{"compound": "TaCoSi", "space_group": "Pnma", "system": "(001) surface, terminated by Co over Si", "method": "DFT (r2SCAN)", "surface energy [J m-2]": 3.13}
{"compound": "alpha-Al2O3", "space_group": "R-3c", "system": "O vacancy", "method": "hybrid DFT (HSE06)", "remark": "further charges may be stable", "(2+/+) double donor level above the valence band [eV]": 3.47, "(2+/+) double donor level below the conduction band [eV]": 4.63, "(+/0) donor level above the valence band [eV]": 4.06, "donor ionization energy (+/0) [eV]": 4.03, "(0/2-) transition level above the valence band [eV]": 7.91, "(0/2-) transition level below the conduction band [eV]": 0.18}
{"compound": "Ag2In2Te3S", "space_group": "C2", "system": "Tb-on-Ag substitution, at the allowed chemical potentials that minimize its formation energy", "method": "r2SCAN+rVV10 with HSE06 band edges", "remark": "further charges may be stable", "E_f(q = +2, E_F = E_VBM) [eV]": 1.49, "E_f(q = +1, E_F = E_VBM) [eV]": 2.52, "E_f(q = 0, E_F = E_VBM) [eV]": 3.57}
{"compound": "YAG (Y3Al5O12)", "space_group": "Ia-3d", "system": "Si on Al's site, site 24d at 0.38 0 0.25", "method": "DD-RSH-CAM", "remark": "further charges may be stable", "ZPL energy for hole capture by the 0 charge state [eV]": 7.35, "Franck-Condon shift d_FC for capture of a hole by a center of charge 0 [eV]": 1.08, "mean phonon energy ħω for hole capture at q = 0 [meV]": 64, "HR factor S, lower limit (h⁺ capture, charge state 0)": 16.9, "classical hole capture barrier from the configuration coordinate diagram (initial charge 0) [eV]": 9.12, "PL peak position for radiative hole capture by the 0 charge state [eV]": 6.27}
{"compound": "Ti5Ga2C3", "space_group": "R-3m", "system": "(01-12) surface, terminated by Ga over Ti, Ti, C and TiC", "method": "DFT (r2SCAN)", "surface energy [J m-2]": 2.05}
{"compound": "Mg2HgSe3", "space_group": "Cc", "system": "H_i defect, Δμ at the growth limit of lowest defect ΔH_f", "method": "r2SCAN+rVV10 with HSE06 band edges", "E_f(q = +1, E_F = E_VBM) [eV]": 0.13, "E_f(q = -1, E_F = E_VBM) [eV]": 3.62}
{"compound": "Ti", "space_group": "Cmcm", "system": "(021) surface, ending in Ti over Ti and Ti", "method": "DFT (r2SCAN)", "work function φ [eV]": 3.96, "experiment": "Ti (P63/mmc): work function 4.1 eV (photoelectric)"}
{"compound": "zircon-type HfSiO4", "system": "interstitial Al (Al_i) diffusion, triply positive", "method": "RPA+ on r2SCAN's orbitals", "remark": "this method missed its lab check", "activation energy for migration along [0 0 1] [eV]": 0.57}
{"compound": "AlCr5Se8", "space_group": "F-43m", "system": "(111) surface, ending in Cr over 4 Se", "method": "DFT (r2SCAN)", "work function φ [eV]": 6.10}
{"compound": "cubic Sc2O3", "space_group": "Ia-3", "system": "N_O-Si_Sc associate", "method": "PBE0", "remark": "N_O–Si_Sc(+6) may not be converged; the host may rearrange around N_O–Si_Sc(+6)", "(6+/5+) transition level above the valence band [eV]": 1.10}
{"compound": "β-GeSe2", "space_group": "P21/c", "system": "(001) surface, terminated by 3 Se over 2 Se, from the bulk band edges", "method": "r2SCAN+rVV10", "ionisation energy [eV]": 6.00}
{"compound": "YbSn", "space_group": "P4/mmm", "system": "(101) surface, terminated by YbSn over YbSn", "method": "DFT (r2SCAN)", "shift of the outer Sn atoms toward the vacuum, relative to the slab midplane [Å]": 0.07, "shift of the outer Yb atoms toward the vacuum, relative to the slab midplane [Å]": -0.04}
{"compound": "Hf3ZrO8", "space_group": "P-1", "system": "(102) surface, ending in 4 O over 2 O, from the bulk band edges", "method": "hybrid DFT (HSE06)", "conduction band minimum below the vacuum level [eV]": 1.42}
{"compound": "CuCd2GaTe4", "space_group": "I-42m", "system": "(001) surface, terminated by half a plane of Cd over 2 Te", "method": "r2SCAN+rVV10", "shift of the outer Cd atoms toward the vacuum, relative to the slab midplane [Å]": -1.45}
{"compound": "SrGeF4", "space_group": "P4/nmm", "method": "r2SCAN+rVV10", "calculated monolayer energy gap [eV]": 5.29, "calculated smallest direct gap of the isolated layer [eV]": 5.48}
{"compound": "Ge", "system": "B_Ge-O_i associate", "method": "hybrid DFT (HSE06)", "remark": "shallow levels aren't counted", "most favorable charge state for all E_F from VBM to CBM [e]": -1}
{"compound": "Heusler Ni2MnGe", "space_group": "Fm-3m", "system": "(100) surface, terminated by 2 Ni over MnGe and, on the other side, terminated by MnGe over 2 Ni", "method": "DFT (r2SCAN)", "γ_avg [J m-2]": 1.83, "average isotropic surface stress (positive = tensile) [N/m]": 2.7}
{"compound": "Y1.5Sc4.5WO12", "space_group": "R-3", "system": "randomly mixed alloy", "method": "hybrid DFT (HSE06)", "bandgap calculated with spin–orbit coupling (SOC) [eV]": 4.62, "calculated min. direct gap [eV]": 4.85, "calculated bandgap bowing coefficient b [eV]": -0.15}
{"compound": "15R-ZnS", "space_group": "R3m", "system": "(11-20) surface, ending in ZnS over ZnS", "method": "DFT (r2SCAN)", "shift of the outer S atoms toward the vacuum, relative to the slab midplane [Å]": 0.12, "shift of the outer Zn atoms toward the vacuum, relative to the slab midplane [Å]": -0.43}
{"compound": "NiAs-type NiBi", "space_group": "P63/mmc", "system": "(20-21) surface, terminated by half a plane of Ni over Bi", "method": "DFT (r2SCAN)", "average surface stress (f_xx + f_yy)/2 (positive in tension) [N/m]": 1.1}
{"compound": "quartz (SiO2)", "space_group": "P3221", "system": "C_O-Ga_Si associate", "method": "hybrid DFT (HSE06)", "remark": "C_O–Ga_Si(+3) can rearrange into a lower defect; C_O–Ga_Si(+3) may not be converged; C_O–Ga_Si can rearrange into a lower defect; the host may rearrange around C_O–Ga_Si(+3)", "metastable (3+/2+) triple donor level above the valence band [eV]": 2.26, "metastable (3+/2+) triple donor level below the conduction band [eV]": 5.52}
{"compound": "In7AlP8", "space_group": "F-43m", "system": "Mg_Al defect", "method": "hybrid DFT (HSE06)", "acceptor ionization energy (0/-) [eV]": 0.06, "(0/-) acceptor level below the conduction band [eV]": 1.64}
{"compound": "VP0.5Mo0.5O5", "space_group": "P4/n", "system": "randomly mixed alloy", "method": "r2SCAN+U+rVV10", "average molybdenum–oxygen nearest-neighbour (NN) separation [Å]": 1.76, "average phosphorus–oxygen nearest-neighbour (NN) separation [Å]": 1.54}
{"compound": "BaYAgTe3", "space_group": "Cmcm", "system": "Mg_Y defect", "method": "r2SCAN+rVV10 with HSE06 band edges", "acceptor ionization energy (0/-) [eV]": 0.02, "(0/-) acceptor level below the conduction band [eV]": 1.34}